Computed values

Calculations on GaRhZrMg in F4̄3m with r2SCAN yield an average atomic basin volume of magnesium from Bader analysis of 5.5 Å3, an average atomic basin volume of zirconium from Bader analysis of 14.6 Å3, an average atomic basin volume of rhodium from Bader analysis of 26.3 Å3 and an average atomic basin volume of gallium from Bader analysis of 21.6 Å3.